Crystal & Space group & System & Theory & Remark & Result \\
\hline
gas-phase dissociative ionization e⁻ + Pt(CO)2(NCMe) → Pt(CO)(NCMe)⁺ + CO + 2 e⁻ & - & NCMe: acetonitrile & r2SCAN-D4//ωB97X-D3(BJ) & not checked against measurements & thermochemical threshold energy at 0 K 9.05 eV \\
clean Co(0001) surface & - & surface Co atom (bonded to 9 Co, and to 2 C of the adsorbate; 0.2 Å above the adsorbate-free surface's top heavy atom; one of 2 alike) beside intact adsorbed benzotriazole, surface coverage 1.19 nm⁻² & RPBE ΔSCF on r2SCAN+rVV10 geometries & its lab check passed, but had no case like this; about the mean of a spin-split line & core-level Co 2p3/2 binding-energy shift (relative to the substrate's own line) -0.14 eV \\
pristine β-Si$_{3}$N$_{4}$(10$\bar{1}$0) & - & surface Si atom (bonded to 3 N, and to N of the adsorbate; 0.4 Å above the adsorbate-free surface's top heavy atom; Si-N 1.67 to 1.77 Å, Si-adsorbate N 1.81 Å) beside reacted Hf(NMe2)4 (split into C6H17HfN3 (on N and Si), H (on N) and C2H6N (on Si)), surface coverage 0.76 nm⁻² & HSE06 ΔSCF on r2SCAN+rVV10 geometries & its lab check passed, but had no case like this; other products may be lower & core-level Si 2p3/2 binding energy (from the vacuum level of the adsorbate-free surface, calibrated to one measured line) 108.52 eV; core-level Si 2p3/2 binding-energy shift (relative to the substrate's own line) 1.08 eV \\
the gas-phase protolysis Ir(CH2CHCHCH2)Cp + CH3OH → Ir(CH2CHCHCH2)(CH3O) + CpH & - & - & PW6B95-D3(BJ)//ωB97X-D3(BJ) & the same calculation in ωB97M-V missed its lab check on transition metals' reaction enthalpies & reaction enthalpy at 298 K 176.6 kJ/mol \\
GaN(10$\bar{1}$0) with NH$_{2}$ on every surface Ga and H on every surface N, one per atom & - & reaction NH2* + N2H4 → NHNH2* + NH3 (surface group's replacement), 0.99 nm² surface cell & transition-state theory on HSE06-D3(BJ)//r2SCAN+rVV10 & not checked against measurements; a lower path may exist & log10 of the rate constant of crossing the barrier in s⁻¹ (from the adsorbed state, 300 °C) -3.9; log10 of the rate constant of crossing the barrier in s⁻¹ (from the adsorbed state, 400 °C) -1.5 \\
the reaction MoO2(acac)2* + O* → MoO2(acac)* + CH3C(O)2CHC(CH3)O* on Mo(321) & - & acac: acetylacetonate & rev-vdW-DF2 & this method puts whole depositions too far uphill & reaction energy (each species adsorbed separately) -0.61 eV \\
an extra Mg atom in amorphous TaB2 & - & relaxed from the largest voids, mean over sites & PBEsol on r2SCAN geometries & the same calculation in r2SCAN missed its lab check; a learned potential made the glass; other atoms move most in some hops; some hops don't start from their lowest state; single hops understate the barrier to diffusion & barrier of the easiest single hop 1.88 eV; solution energy at the easiest hop's saddle (against bulk Mg) 3.03 eV \\
otherwise Cl-terminated Ge(001)-(2×1) & - & reaction BCl3(g) → BCl2* + Cl* (dissociative adsorption) at the two atoms of one dimer (bare Ge and bare Ge), 2.56 nm² surface cell & r2SCAN+rVV10 & - & B-Ge distance at the transition state (a bond that the reaction forms) 2.82 Å; Cl-Ge distance at the transition state (a bond that the reaction forms) 2.47 Å; B-Cl distance at the transition state (a bond that the reaction breaks) 1.88 Å; lower bound on the transition state's imaginary frequency 114 cm-1 \\
short-circuited TaN(111)/Hf$_{0.5}$Zr$_{0.5}$O$_{2}$(001)/TaN(111) capacitor with a polar Pca2_1 film and Ta-terminated electrodes & - & 8-cation-layer single-domain film, chemically ordered alloy, rock-salt TaN electrodes strained to match it, abrupt interfaces, polarization relative to cubic fluorite, H-enriched top interface (1/2 atom added per outermost cation), polarized toward the top electrode & r2SCAN+rVV10 & not checked against measurements; an electrode reconstructed & out-of-plane electric field in the film (negative if it opposes the polarization) -0.5 MV/cm \\
a-GeSe & - & reaction Ge-Ge + HF → Ge-F + H-Ge of one molecule with one Ge-Ge bond, one typical bond, r = 2.53 Å, attacked Ge with CN_Se = 2 and CN_Ge = 2, leaving Ge with CN_Se = 2 and CN_Ge = 2, leaving-atom angles to the bond 95°/108°/139° & r2SCAN+rVV10 & this method missed its lab check on reaction energies; a learned potential made the glass; other bonds change too & reaction energy (from the free gas and the empty glass, negative if favourable) 0.29 eV \\
reaction Ir(MeCp)(chd)* + O* → Ir(MeCp)* + cyclo[CH(O)CHCH2CH2CHCH]* on Ir(100) & - & chd: 1,3-cyclohexadiene & rev-vdW-DF2 & this method puts whole depositions too far uphill; an adsorbate's ring lies on the surface, and has nearly left its metal & reaction energy (each species adsorbed separately) -0.73 eV \\
amorphous gallium-zinc oxide (2:1 Ga:Zn) & - & O atom (bonded to 3 Ga and 1 Zn at 1.88 to 2.28 Å), defect-free, melt-quenched sample 5 & DFT-r2SCAN & such values missed their lab check; a learned potential made the glass & quadrupole coupling C_Q of ¹⁷O -3.44 MHz; field-gradient asymmetry η 0.71 \\
tetragonal strontium titanium oxide & - & cadmium substituting for titanium, net magnetization 0 μB (q = 0), 1 μB (q = -1) & HISS & one charge is never the lowest (negative U); depends on the cell's size; may include a distortion of the host itself; this method missed its lab check & transition level above valence band (0/-1) 1.81 eV; transition level below conduction band (0/-1) 2.25 eV \\
Si(110), with one F on each top Si atom & - & etch step (*Si)(*SiF)2SiF + NH3(g) → (*Si)(*SiF)2Si(NH2) + HF(g) (NH3 replacing F), 1.25 nm² cell & rev-vdW-DF2//r2SCAN+rVV10 & r2SCAN+rVV10 missed its lab check on barriers & activation barrier (from the adsorbed state) 0.84 eV; transition-state energy (relative to the separated reactants) 0.14 eV; reverse barrier (from an intermediate) 0.69 eV; overall barrier (largest rise from any state to a later one, desorption included) 1.13 eV \\
W substituting for Al at the Σ5 (210)[001] symmetric tilt grain boundary in CsCl-type NiAl & - & one solute atom per 0.73 nm² & DFT-PBEsol & not checked against measurements & Rice-Wang change in the work of separation per solute atom (negative if embrittling) (solute left where the cleavage finds it) 1.10 eV \\
monoclinic gallia & - & potassium substituting for gallium, charge -1, spin 1/2, on the Ga site with 6 O at a mean 2.00 Å, about C1 symmetry, nucleus: O with 2 Ga at 1.91 to 2.08 Å and 1 K at 2.35 Å, with the most spin & r2SCAN on HSE06 geometries & this charge is never the stable one; in a test radical the isotropic part was over 25% off the all-electron value & isotropic ¹⁷O hyperfine coupling a -104 MHz; axial ¹⁷O hyperfine coupling b (A∥ = a + 2b) -114 MHz \\
InAl3As4 & P-43m & B on As's site, an ordered alloy, with the pure elements as reservoirs & DFT-HSE06 & not checked against measurements & formation energy with Fermi level in mid gap 3.03 eV; most stable charge with Fermi level in mid gap -2 e; formation energy with Fermi level at valence band top (charge 0) 4.03 eV; formation energy with Fermi level at valence band top (charge -2) 5.18 eV \\
4H-carborundum & - & iridium interstitial, 4H polytype, charge +1, atom: C with 2 Si at 1.77 to 1.85 Å and 1 Ir at 1.83 Å, 1.8 Å from the defect & PBEsol ΔSCF on r2SCAN geometries & such values missed their lab check & core-level C 1s binding-energy shift (relative to the same site in the perfect crystal) 0.61 eV; core-level C 1s binding-energy shift (relative to the mean over C's sites in the perfect crystal) 0.58 eV \\
diffusion of Ti along the Rh(111)–α-Al$_{2}$O$_{3}$(0001) coincidence boundary, Al$_{2}$O$_{3}$ being Al-terminated & - & periodic interface cell with 3:1 surface cells, 30° between the lattices, Al$_{2}$O$_{3}$ strain -2.2% × -2.2% & DFT-PBEsol & the same calculation in r2SCAN missed its lab check; an idealized interface; the cell's two interfaces act on each other across the thin layer & energy of the substitutional Ti above the most stable state of Ti there 0.00 eV \\
I41/amd TiO$_{2}$ (anatase) as a freestanding (101) slab 6 cation layers thick & - & p(2×1), clean surfaces, 2 substitutional Lu at Ti sites with 1 O vacancy per 39 Å² cell, dopants in the surface cation layer & one-shot HSE06 on r2SCAN+rVV10 orbitals and geometries & not checked against measurements; the k-mesh can miss a band edge; 4f levels left out & ionisation energy (face near the dopants) 7.34 eV; ionisation energy (far face) 8.39 eV \\
SiO2 on the polar faces of 4H-SiC & - & Si atom (bonded to 4 C at 1.84 to 1.88 Å; bonded to the added C; 5.8 Å into the 4H-SiC from the interface at the Si face (0001) of 4H-SiC) at interstitial C (charge +1; spin moment 1 μB; 6.8 Å into the 4H-SiC from the interface at the Si face (0001) of 4H-SiC) in a stack & PBEsol ΔSCF on HSE06 geometries & atoms' shifts narrowly missed their lab check; one small model of the interface; the mean of any spin-split line; the frozen core made Si's shifts 12% too large in test molecules & core-level Si 2p binding-energy shift (relative to the mean line inside the 4H-SiC without the defect) 0.42 eV \\
gas-phase reaction of AlH(CH$_{3}$)$_{2}$ with CH$_{3}$CH(CH$_{3}$)OH to form Al(CH$_{3}$CH(CH$_{3}$)O)(CH$_{3}$)$_{2}$ by proton transfer and H$_{2}$ elimination & - & - & transition-state theory with Eckart tunneling on CCSD(T)//ωB97X-D3(BJ) & the same calculation in ωB97M-V missed its lab check on rates; overstated, as the saddle lies below the reactants & log10 of the rate constant in cm³ molecule⁻¹ s⁻¹ (100 °C, high-pressure limit) -11.0; log10 of the rate constant in cm³ molecule⁻¹ s⁻¹ (200 °C, high-pressure limit) -11.9; log10 of the rate constant in cm³ molecule⁻¹ s⁻¹ (300 °C, high-pressure limit) -12.5; log10 of the rate constant in cm³ molecule⁻¹ s⁻¹ (400 °C, high-pressure limit) -12.9 \\
Ta(110) whose terrace holds 0.8 F atoms per nm² & - & etch step *TaF3 + *F → TaF4(g) (the Ta is an adatom, and takes F from the terrace), 1.23 nm² surface cell & transition-state theory on rev-vdW-DF2//r2SCAN+rVV10 & not checked against measurements; a higher saddle may lie on the way; its electronic state is in doubt; the products lie above the transition state & log10 of the rate constant of crossing the barrier in s⁻¹ (25 °C) 4.9; log10 of the rate constant of crossing the barrier in s⁻¹ (250 °C) 8.2; log10 of the rate constant of crossing the barrier in s⁻¹ (600 °C) 9.9 \\
m-zirconium oxide & - & titanium substituting for zirconium paired with carbon substituting for oxygen, charge +1, spin 1/2, on the O site with 3 Zr at a mean 2.09 Å, about C1 symmetry, nucleus: O with 3 Zr at 2.04 to 2.15 Å, 2.85 Å from the atom with the most spin & DD-PBE0 on HSE06 geometries & this charge is never the stable one & isotropic ¹⁷O hyperfine coupling a -13.8 MHz; axial ¹⁷O hyperfine coupling b (A∥ = a + 2b) -4.38 MHz; quadrupole coupling eQVzz/h of ¹⁷O 0.67 MHz; net spin on the atom (in its Voronoi cell) 0.033 electrons \\